formula & system & functional & remark & result \\
\hline
bare Ir(111) surface & C atom (in C2H6Ga; bonded to 3 H and Ga; one of 2 alike) of the adsorbed product of the step GaMe3 → GaMe2* + Me*, at a coverage of 0.98/nm² & PBEsol ΔSCF on r²SCAN+rVV10 geometries & its lab check passed, but had no case like this; the product may have lower forms & core-level C 1s binding energy (from the Fermi level, calibrated to one measured line) 282.77 eV \\
a-Al$_2$O$_3$ with OH coverage of 7.2 nm⁻² & C atom (bonded to 3 H and Si; one of 3 alike) of intact adsorbed SiMe3(OH), at a coverage of 0.90/nm² & r²SCAN ΔSCF on r²SCAN+rVV10 geometries & its lab check passed, but had no case like this; one small patch, and a learned potential made the glass; the surface is metastable, as it has a lower form & core-level C 1s binding energy (from the vacuum level of the adsorbate-free surface, calibrated to one measured line) 290.11 eV \\
pristine TiN(100) & C atom (bonded to 2 O, and to N of the surface) of intact adsorbed CO2, at a coverage of 0.86/nm² & RPBE ΔSCF on r²SCAN+rVV10 geometries & its lab check passed, but had no case like this & core-level C 1s binding energy (from the Fermi level, calibrated to one measured line) 287.88 eV \\
bare β-Si3N4(0001) & C atom (bonded to 3 H and Al, and to Si of the surface; one of 2 alike) of intact adsorbed AlMe3, coverage 0.67 per nm² & HSE06 ΔSCF on r²SCAN+rVV10 geometries & its lab check passed, but had no case like this; the surface is metastable, as it has a lower form; at best metastable, as a reacted form is lower & core-level C 1s binding energy (from the vacuum level of the adsorbate-free surface, calibrated to one measured line) 290.33 eV \\
bare Cu(111) surface & C atom (in CO; bonded to O, and to 3 Cu of the surface) of reacted Fe(CO)5 (split into C4FeO4 (on Cu) and CO (on Cu)), at a coverage of 1.14/nm² & r²SCAN ΔSCF on r²SCAN+rVV10 geometries & its lab check passed, but had no case like this; other products may be lower & core-level C 1s binding energy (from the Fermi level, calibrated to one measured line) 285.66 eV \\
pristine MgO(100) & C atom (bonded to 2 C and N) of intact adsorbed aniline, at a coverage of 0.71/nm² & HSE06 ΔSCF on r²SCAN+rVV10 geometries & - & core-level C 1s binding energy (from the vacuum level of the adsorbate-free surface, calibrated to one measured line) 291.10 eV \\
gaseous tetrakis(tert-butoxo)zirconium (Zr(OtBu)4) & C atom (bonded to O and 3 C; one of 4 alike), one molecule in free space & HSE06 ΔSCF on r²SCAN+rVV10 geometries & its lab check passed, but lacked some of these elements & core-level C 1s binding energy (from the vacuum level, calibrated to one measured line) 291.80 eV; core-level C 1s binding-energy shift (relative to C bonded to 4 H in gaseous CH4) 0.96 eV \\
(2×1)-reconstructed Si(100) surface with each dimer atom capped by one H & C atom (in C6H15O3Si; bonded to 2 H, O and C; one of 3 alike) of the adsorbed product of the step Si-H* + Si(OEt)4 → Si-Si(OEt)3* + EtOH, at a coverage of 0.85/nm² & PBEsol ΔSCF on r²SCAN+rVV10 geometries & its lab check passed, but had no case like this; the product may have lower forms & core-level C 1s binding energy (from the vacuum level of the adsorbate-free surface, calibrated to one measured line) 291.00 eV \\
clean m-ZrO$_2$(-111) & C atom (in C2H6N; bonded to 3 H and N; 1.5 Å above the adsorbate-free surface's top heavy atom) of the adsorbed product of the step SiMe3(NMe2) → SiMe3* + NMe2*, at a coverage of 0.75/nm² & r²SCAN ΔSCF on r²SCAN+rVV10 geometries & its lab check passed, but had no case like this; the product may have lower forms & core-level C 1s binding energy (from the vacuum level of the adsorbate-free surface, calibrated to one measured line) 289.95 eV \\
OH-terminated α-cristobalite SiO$_2$(101) bearing 4.9 single Si–OH groups per square nanometer & C atom (in C4H10AlO; bonded to 3 H and C; one of 2 alike) of the adsorbed product of the step O-H* + AlMe2(OiPr) → O-AlMe(OiPr)* + CH4, at a coverage of 0.61/nm² & PBEsol ΔSCF on r²SCAN+rVV10 geometries & its lab check passed, but had no case like this; the product may have lower forms & core-level C 1s binding energy (from the vacuum level of the adsorbate-free surface, calibrated to one measured line) 289.86 eV \\
gaseous 1-methoxy-2-methyl-2-propanol (Hmmp) & C atom (bonded to 3 H and O), one molecule in free space & RPBE ΔSCF on r²SCAN+rVV10 geometries & - & core-level C 1s binding energy (from the vacuum level, calibrated to one measured line) 292.21 eV; core-level C 1s binding-energy shift (relative to C bonded to 4 H in gaseous CH4) 1.37 eV \\
bare Ru(0001) surface & C atom (bonded to H and 2 N, and to Ru of the surface) of intact adsorbed imidazole, at a coverage of 0.99/nm² & RPBE ΔSCF on r²SCAN+rVV10 geometries & its lab check passed, but had no case like this & core-level C 1s binding energy (from the Fermi level, calibrated to one measured line) 285.82 eV \\
Mo(110), with half a layer of O in threefold hollows (2×1) & C atom (bonded to H and 2 C; C-C 1.37 to 1.44 Å; one of 2 alike) of intact adsorbed MgCp2, coverage 0.89 per nm² & r²SCAN ΔSCF on r²SCAN+rVV10 geometries & its lab check passed, but had no case like this; partly dissociated, with a bond stretched by over 18% & core-level C 1s binding energy (from the Fermi level, calibrated to one measured line) 284.00 eV \\
gaseous isobutane & C atom (bonded to H and 3 C), isolated molecule & PBEsol ΔSCF on r²SCAN+rVV10 geometries & - & core-level C 1s binding energy (from the vacuum level, calibrated to one measured line) 290.77 eV; core-level C 1s binding-energy shift (relative to C bonded to 4 H in gaseous CH4) -0.07 eV \\
gaseous pyrrolidine & C atom (bonded to 2 H, N and C; one of 2 alike), one molecule in free space & HSE06 ΔSCF on r²SCAN+rVV10 geometries & - & core-level C 1s binding energy (from the vacuum level, calibrated to one measured line) 291.20 eV; core-level C 1s binding-energy shift (relative to C bonded to 4 H in gaseous CH4) 0.36 eV \\
pristine RuAl(110) & C atom (in C12H13Ru; bonded to H and 2 C, and to Ru of the surface; one of 2 alike) of reacted (benzene)(1,3-cyclohexadiene)ruthenium (split into C12H13Ru (on Al and Ru) and H (on Ru)), at a coverage of 1.00/nm² & r²SCAN ΔSCF on r²SCAN+rVV10 geometries & its lab check passed, but had no case like this; other products may be lower & core-level C 1s binding energy (from the Fermi level, calibrated to one measured line) 284.22 eV \\
gaseous N,N'-diisopropylacetamidine (HiPr-amd) & C atom (bonded to H, N and 2 C; C-N 1.45 Å, C-C 1.52 to 1.53 Å), isolated molecule & RPBE ΔSCF on r²SCAN+rVV10 geometries & - & core-level C 1s binding energy (from the vacuum level, calibrated to one measured line) 290.70 eV; core-level C 1s binding-energy shift (relative to C bonded to 4 H in gaseous CH4) -0.14 eV \\
bare NiSi(010), in the setting Pnma, whose b is the shortest axis & C atom (in C2H5; bonded to 3 H and C) of reacted AlEt3 (split into C4H10Al (on Ni) and C2H5 (on Si)), coverage 0.89 per nm² & r²SCAN ΔSCF on r²SCAN+rVV10 geometries & its lab check passed, but had no case like this; the thin slab distorts; the surface is metastable, as it has a lower form; other products may be lower & core-level C 1s binding energy (from the Fermi level, calibrated to one measured line) 284.40 eV \\
a-InGaZnO$_4$ with OH coverage of 6.9 nm⁻² & C atom (in a molecule with no bond to the surface; bonded to 3 H and Si; one of 6 alike) of intact adsorbed SiMe3(NHSiMe3), at a coverage of 0.86/nm² & r²SCAN ΔSCF on r²SCAN+rVV10 geometries & its lab check passed, but had no case like this; one small patch, and a learned potential made the glass; the surface is metastable, as it has a lower form & core-level C 1s binding energy (from the vacuum level of the adsorbate-free surface, calibrated to one measured line) 289.27 eV \\
bare Co(0001) surface & C atom (in CO; bonded to O, and to Co of the surface) of reacted W(CO)6 (split into C5O5W (on Co) and CO (on Co)), at a coverage of 1.19/nm² & PBEsol ΔSCF on r²SCAN+rVV10 geometries & its lab check passed, but had no case like this; other products may be lower & core-level C 1s binding energy (from the Fermi level, calibrated to one measured line) 285.78 eV \\
bare Rh(111) & C atom (bonded to 3 H and N; one of 3 alike) of intact adsorbed NMe3, coverage 1.01 per nm² & r²SCAN ΔSCF on r²SCAN+rVV10 geometries & its lab check passed, but had no case like this & core-level C 1s binding energy (from the Fermi level, calibrated to one measured line) 285.50 eV \\
Si-terminated bare CoSi$_2$(111) surface (outermost trilayer Si-Co-Si) & C atom (bonded to 3 H and Pt; 5.5 Å above the adsorbate-free surface's top heavy atom; one of 2 alike) of intact adsorbed Pt(MeCp)Me3, at a coverage of 0.91/nm² & RPBE ΔSCF on r²SCAN+rVV10 geometries & its lab check passed, but had no case like this; a charge-transfer final state, so the main line may lie higher & core-level C 1s binding energy (from the Fermi level, calibrated to one measured line) 284.32 eV \\
hydroxylated monoclinic HfO$_2$ (-111) facet with 2.3 terminal OH and 2.3 μ-OH groups per nm² & C atom (in C5HF6O2; bonded to O and 2 C; one of 2 alike) of reacted hexafluoroacetylacetone (enol) (split into C5HF6O2 (on Hf) and H (on O)), at a coverage of 0.76/nm² & HSE06 ΔSCF on r²SCAN+rVV10 geometries & its lab check passed, but had no case like this; other products may be lower; less sure, as electrons probably drifted into a level that the hole pulls down & core-level C 1s binding energy (from the vacuum level of the adsorbate-free surface, calibrated to one measured line) 293.13 eV \\
bare GaN(10-10) & C atom (in CH3; bonded to 3 H, and to Ga of the surface) of reacted SiMe3(NMe2) (split into C4H12NSi (on Ga and N) and CH3 (on Ga)), coverage 1.01 per nm² & r²SCAN ΔSCF on r²SCAN+rVV10 geometries & its lab check passed, but had no case like this; other products may be lower & core-level C 1s binding energy (from the vacuum level of the adsorbate-free surface, calibrated to one measured line) 288.60 eV \\
gaseous bis(hexafluoroacetylacetonato)palladium (Pd(hfac)2) & C atom (bonded to O and 2 C; one of 4 alike), one molecule in free space & HSE06 ΔSCF on r²SCAN+rVV10 geometries & its lab check passed, but lacked some of these elements & core-level C 1s binding energy (from the vacuum level, calibrated to one measured line) 294.10 eV; core-level C 1s binding-energy shift (relative to C bonded to 4 H in gaseous CH4) 3.26 eV \\
TiN(111)/o-Hf$_{0.5}$Zr$_{0.5}$O$_2$/TiN(111) capacitor with 5.6 excess O atoms/nm² & added C atom (bonded to 3 Ti at 2.08 to 2.21 Å and 2 Hf at 2.12 to 2.24 Å; 1.4 Å outside the electrode's outer plane that the polarization points towards) at interstitial C (1.4 Å outside the electrode's outer plane that the polarization points towards) in a stack & PBEsol ΔSCF on r²SCAN geometries & atoms' shifts narrowly missed their lab check; one small model of the interface; the oxide has a head-to-head domain wall; includes a wider rearrangement of the stack; the oxide's binding energies are probably too high & core-level C 1s binding energy (from the Fermi level, calibrated to one measured line) 282.45 eV \\